[r2SCAN meta-GGA] (110) tetragonal Pt4Pd5Zn4 surface (I4/m), film 20.5 angstroms in thickness: ⟨dNN⟩ = 2.592 angstrom, extent of the slab's atomic coordinates along the surface normal = 19.60 angstrom, minimum interatomic distance = 2.492 angstrom
[DFT (PBEsol)] NbCo3, (0001) film, about 14 Å thick, with Rh for the outermost Co: ⟨dNN⟩ = 2.480 angstrom, vertical distance between the top and bottom atoms = 12.57 angstrom
[HSE06 hybrid DFT] orthorhombic dialuminum triselenide (Al2Se3) (Imm2), (110)-oriented surface, film 18.1 angstroms in thickness: ⟨dNN⟩ = 2.341 angstrom, extent of the slab's atomic coordinates along the surface normal = 17.03 angstrom, minimum interatomic distance = 2.271 angstrom
[r2SCAN meta-GGA] (100) monoclinic CoAuCu4Sn6 surface (C2/m), film 12.5 angstroms in thickness: ⟨dNN⟩ = 2.570 angstrom, extent of the slab's atomic coordinates along the surface normal = 11.46 angstrom, minimum interatomic distance = 2.481 angstrom
[r2SCAN meta-GGA] (001) orthorhombic CaIrIn4 surface (Pmma), film 14.9 angstroms in thickness: ⟨dNN⟩ = 2.816 angstrom, extent of the slab's atomic coordinates along the surface normal = 13.11 angstrom, minimum interatomic distance = 2.621 angstrom
[r2SCAN meta-GGA] (001) tetragonal caesium superoxide surface, film 10.7 angstroms in thickness: ⟨dNN⟩ = 1.877 angstrom, extent of the slab's atomic coordinates along the surface normal = 8.537 angstrom, minimum interatomic distance = 1.344 angstrom
[r2SCAN meta-GGA] (010) orthorhombic MnSbS2Cl surface (Pnma), film 3.8 angstroms in thickness (remark: not the ground state): ⟨dNN⟩ = 2.385 angstrom, extent of the slab's atomic coordinates along the surface normal = 2.701 angstrom, minimum interatomic distance = 2.304 angstrom
[DFT (PBEsol)] Pd2Ni, (001)-oriented film, ≈12-Å-thick layer, film plane {110} in the underlying cubic frame, outermost Pd exchanged for Pt: ⟨dNN⟩ = 2.589 angstrom, vertical distance between the top and bottom atoms = 10.65 angstrom, distance from a substituent to the closest unsubstituted atom of the slab = 2.564 angstrom
[r2SCAN meta-GGA] (100) orthorhombic Zr3Fe surface (Cmcm), film 8.1 angstroms in thickness: ⟨dNN⟩ = 2.546 angstrom, extent of the slab's atomic coordinates along the surface normal = 6.560 angstrom, minimum interatomic distance = 2.403 angstrom
[DFT (PBEsol)] (001) tetragonal Mn2Ge surface (I4/mmm), film 12.3 angstroms in thickness: ⟨dNN⟩ = 2.459 angstrom, extent of the slab's atomic coordinates along the surface normal = 9.704 angstrom, minimum interatomic distance = 2.437 angstrom
[r2SCAN meta-GGA] (10-10) trigonal Ba2Ag6In surface (P-3m1), film 10.9 angstroms in thickness: ⟨dNN⟩ = 2.927 angstrom, extent of the slab's atomic coordinates along the surface normal = 9.555 angstrom, minimum interatomic distance = 2.731 angstrom
[r2SCAN meta-GGA] (100) tetragonal LaYBC2 surface (I4mm), film 7.5 angstroms in thickness: ⟨dNN⟩ = 1.852 angstrom, extent of the slab's atomic coordinates along the surface normal = 5.959 angstrom, minimum interatomic distance = 1.448 angstrom
[r2SCAN meta-GGA] (11-20) rhombohedral Co4Pd surface (R-3m), film 5.1 angstroms in thickness: ⟨dNN⟩ = 2.369 angstrom, extent of the slab's atomic coordinates along the surface normal = 4.292 angstrom, minimum interatomic distance = 2.312 angstrom
[DFT (PBEsol)] (0001) rhombohedral Fe3Ir surface (R-3m), film 4.3 angstroms in thickness: ⟨dNN⟩ = 2.353 angstrom, extent of the slab's atomic coordinates along the surface normal = 3.356 angstrom, minimum interatomic distance = 2.274 angstrom
[r2SCAN meta-GGA] In2B2PAs3 (Cm), (010) surface, 5.6 Å film: ⟨dNN⟩ = 2.141 angstrom, extent of the slab's atomic coordinates along the surface normal = 4.596 angstrom, minimum interatomic distance = 1.876 angstrom
[HSE06 hybrid DFT] BiInO3 (Pna21), (010) surface, 8.4 Å film: ⟨dNN⟩ = 2.089 angstrom, extent of the slab's atomic coordinates along the surface normal = 7.245 angstrom, minimum interatomic distance = 2.012 angstrom